DFT results

With r2SCAN with the coupling to phonons, we obtain for Na6RhH8 in Fm-3m a Sommerfeld coefficient γ in r2SCAN of 5.03 mJ/(mol K²).
With r2SCAN with the coupling to phonons, we obtain for Ti4N3 in R-3m a Sommerfeld coefficient γ in r2SCAN of 11.22 mJ/(mol K²).
With r2SCAN with the coupling to phonons, we obtain for ScTc2 in Fd-3m a Sommerfeld coefficient γ in r2SCAN of 14.01 mJ/(mol K²).
Calculations on Ac4As3 in Pm-3m with r2SCAN with the coupling to phonons yield a Sommerfeld coefficient γ in r2SCAN of 10.19 mJ/(mol K²).